{"formula": "C5H14ClN3", "sg": "P21/c", "case": "at 6 GPa", "xc": "PBEsol+D3(BJ)", "computed minimum direct energy gap [eV]": 4.345}
{"formula": "MgIr₂N₆", "sg": "Cmmm", "xc": "LDA", "DOS within ~0.4 eV of EF [states/eV per atom]": 0.561}
{"formula": "Ca2Ni3As", "sg": "R-3m", "xc": "PBEsol+DMFT", "largest lasting magnetic moment of any d shell in the paramagnetic regime [Bohr magnetons]": 0.074, "largest instantaneous d-shell magnetic moment [Bohr magnetons]": 0.938, "quasiparticle mass enhancement": 1.261}
{"formula": "TaMo", "sg": "C2/m", "xc": "vdW-DF", "volume [Å^3/atom]": 17.4}
{"formula": "NiPtSe2", "sg": "Pnnm", "case": "on the lattice of NiPdSe2", "xc": "vdW-DF2", "DOS within ~0.2 eV of EF [states/eV per atom]": 0.566}
{"formula": "Sc3InO", "sg": "Pm-3m", "case": "+1.5% uniaxial strain along [111]", "xc": "SevenNet-0 (machine-learned potential)", "strain-induced change in total energy [meV/atom]": 0.884, "uniaxial stress σ (positive in tension) [GPa]": 1.115}
{"formula": "MgZn₄S₄Te", "sg": "Imm2", "xc": "M05", "computed band gap Eg [eV]": 2.82}
{"formula": "zircon-type ScVO₄", "sg": "I4₁/amd", "case": "uniaxial strain ε = -2.4% along [001]", "xc": "vdW-DF3-opt2", "strain-induced change in total energy [meV/atom]": 5.560, "uniaxial stress σ (positive in tension) [GPa]": -6.385}